DFT results

Task: estimate the GFN1-xTB (tight binding) result for 3C-SiC (F-43m).
Answer: total energy with respect to the P63mc structure (form 1) -21.27 meV per atom

Q: What does vdW-DF-cx give for ordered W<sub>0.5</sub>Mo<sub>0.5</sub>Te<sub>2</sub> (P-6m2) (+0.8% uniaxial strain along [1-100])?
A: The strain-induced change in total energy is 0.748 meV per atom and the σ (uniaxial, tension positive) is 1.158 GPa.